First-principles data

## cubic tin(II) telluride (Fm3̄m), with the lattice vectors of GeTe
PET-MAD-S 1.6 (machine-learned potential) results
shear modulus (Hill average): 28.90 GPa
Young's modulus (Hill average): 79.28 GPa
elastic constant C11: 253.1 GPa
elastic constant C12: 27.61 GPa
elastic constant C44: 5.75 GPa
Poisson's ratio (Hill average): 0.371

## cubic Fe₄Co₃Pd (Im3̄m)
EAM (force field) results
shear modulus (Hill average): 65.88 GPa
Young's modulus (Hill average): 176.6 GPa
elastic constant C11: 220.3 GPa
elastic constant C12: 167.0 GPa
elastic constant C44: 118.7 GPa

## tetragonal SrPbSn₂O₆ (P4/mmm)
MACE-MPA-0 (machine-learned potential) results
shear modulus (Hill average): 81.78 GPa
Young's modulus (Hill average): 205.5 GPa
elastic constant C11: 260.8 GPa
elastic constant C12: 80.30 GPa
elastic constant C13: 80.12 GPa
elastic constant C33: 262.9 GPa

## orthorhombic NbRu₂IrO₈ (Cmm2)
PET-OMat-S (machine-learned potential) results
shear modulus (Hill average): 88.16 GPa
Young's modulus (Hill average): 235.4 GPa

## cubic perovskite KNiF3 (Pm-3m)
PBE results
shear modulus (Hill average): 38.47 GPa
Young's modulus (Hill average): 98.66 GPa
largest spin moment on one atom: 1.540 μB
Poisson's ratio (Hill average): 0.282
longitudinal speed of sound in a polycrystal: 5.738 km/s
transverse speed of sound in a polycrystal: 3.160 km/s
expt.: shear modulus 45.6 GPa (perovskite, 298 K, Hill average of measured single-crystal constants, ultrasonic pulse), ordered moment 2.2 μB (perovskite, for Ni), Poisson's ratio 0.273 (cubic perovskite, 298 K, Hill average of measured single-crystal elastic constants, ultrasonic pulse), longitudinal speed of sound 6.049 km/s (perovskite, 298 K, Hill average of measured single-crystal constants, ultrasonic pulse), transverse speed of sound 3.382 km/s (perovskite, 298 K, Hill average of measured single-crystal constants, ultrasonic pulse)

## HfTa3C2As2 (P3m1)
MACE-MPA-0 (machine-learned potential) results
shear modulus (Hill average): 85.14 GPa
Young's modulus (Hill average): 227.0 GPa
elastic constant C11: 339.1 GPa
elastic constant C12: 163.4 GPa
elastic constant C13: 178.5 GPa
elastic constant C33: 321.7 GPa

## tetragonal K₂Ca₂AsBi (P4mm)
LDA results
shear modulus (Hill average): 10.64 GPa
Young's modulus (Hill average): 27.48 GPa
elastic constant C11: 44.28 GPa
elastic constant C12: 3.96 GPa
elastic constant C13: 16.04 GPa

## layered hexagonal aluminum nitride, at 10 GPa
LAK results
shear modulus (Hill average): 148.5 GPa
Young's modulus (Hill average): 375.4 GPa
enthalpy relative to the wurtzite structure: 88.59 meV/atom
expt.: AlN (P63mc) at ambient pressure: shear modulus 131 GPa (ceramic, average over several tests, plate impact tests), Young's modulus 308 GPa (ceramic, 298 K, dense)